WGeSi (Fdd2, #43) / PET-OMAD-S (machine-learned potential) / K_0 201 GPa
Tl2HgSiSe4 (I-42m, #121), +1.5% (100) biaxial strain / HSE06 / volume per atom 29 Å^3/atom